Calculated properties

crystal, symmetry, case, functional, remark, result
cubic Y2O3, Ia-3, "Ca on Y's site next to F on O's site, charge +1, spin 1/2, on the Y site with 6 O at a mean 2.28 Å, about C1 symmetry, nucleus: Y with 6 O at 2.16 to 2.55 Å, 2.55 Å from the atom with the most spin", DFT-HSE06, -, net spin within the atom's Voronoi cell -0.002 electrons; s-orbital spin population in the atom's PAW sphere -0.002 electrons; spin-up minus spin-down p occupation in the atom's PAW sphere 0.004 electrons; d-projected spin magnetization within the atom's PAW sphere -0.005 electrons; atomic f spin population ρf (PAW sphere) 0.004 electrons
baddeleyite-type HfO2, -, "sulfur–tungsten complex (SO–WHf), charge +2, on the O site with 3 Hf at 2.04 to 2.14 Å, atom: W with 6 O at 1.87 to 2.17 Å and 1 S at 2.28 Å, part of the defect", r2SCAN ΔSCF, "such values missed their lab check, which had only other elements", W 4f core-level shift with respect to W_Hf in the +2 charge state -0.57 eV; initial-state W 4f binding-energy shift with respect to the W_Hf defect with charge +2 -0.40 eV; final-state relaxation contribution to the W 4f BE shift (reference: W on the Hf sublattice at charge +2) -0.17 eV
SiH3Cl adsorbed on Ru/Si-terminated CsCl-type RuSi(110) precovered with 6.2 CO per nm², -, 0.97 nm² cell, optB88-vdW//rev-vdW-DF2, the same calculation in rev-vdW-DF2 missed its lab check on clean surfaces; it may split as it lands, adsorption energy E_ads (negative = bound) -0.90 eV
As vacancy close to the interface between Al2O3 and the As-terminated GaAs(001) surface, -, "6.5 Å into the GaAs from interface 1, the upper As-terminated (001) face of GaAs against Al2O3, at a site bonded to 4 Ga", DFT-r2SCAN, one site in one model; one charge is only metastable; the same calculation in HSE06 missed its lab check, (+3/+2) charge transition level above the VBM of GaAs -0.17 eV; (+3/+1) charge transition level above the VBM of GaAs -0.35 eV; (+2/+1) charge transition level above the VBM of GaAs -0.54 eV